Simulation summary

According to rev-vdW-DF2, the band of the scissor of NH2 bonded to Si (mixed with the scissor of NH2 bonded to Hf; the lower in wavenumber of 2 such; one mode per cell) at the reacting site before the step N-HfCl(NH2)2* + NH3 → N-Hf(NH2)3* + HCl (earlier: HfCl4 binds at N-H and loses Cl as HCl, then NH3 replaces the grafted group's Cl with NH2, releasing HCl (twice)) on β-Si3N4(0001) with 6.0 NH2 and 6.0 NH per nm² (1.5 nm² cell) (remark: such values missed their lab check in r2SCAN+rVV10) has an ω<sub>harm</sub> of 1482 cm^-1.

According to RPBE, the gallium antimonide GaSb in F-43m, #216 (in tension along [221], other stresses relaxed) has a true stress at 1% tensile strain of 0.72 GPa, a true stress at 2.5% tensile strain of 1.81 GPa, a true stress at 5% tensile strain of 3.36 GPa, a true stress at 7.5% tensile strain of 4.69 GPa, a true stress at 10% tensile strain of 5.77 GPa and a true stress at 12.5% tensile strain of 6.56 GPa.

At the r2SCAN+rVV10 level, the initially clean (100) surface of ZrN after 4.8 N per nm² have each been replaced by 3 Cl (0.84 nm² cell) (remark: a rebuilt layer, which a real surface needn't reach) shows a mean net atomic charge (Bader) of added Cl with 2 Zr neighbours of -0.66 e and an average Cl–Zr bond length of added Cl bonded to 2 Zr of 2.536 Å.

According to r2SCAN molecular dynamics, one impact of a neutral 25 eV Ar atom on α-cristobalite SiO<sub>2</sub> (101) with 4.9 Q3 silanols/nm², after 2.5 HF/nm² was added (incident along the normal, aimed at a point 0.1 Å from the highest Si atom, on a line that passes 0.65 Å from F 0.4 Å above the top and 0.10 Å from Si 1.1 Å below the top, slab at 0 K) (remark: not checked against measurements; one trajectory, not a mean) has an exit angle of the scattered Ar from the surface normal of 46 degrees and an angle between the incident and final velocities of the scattered Ar of 134 degrees.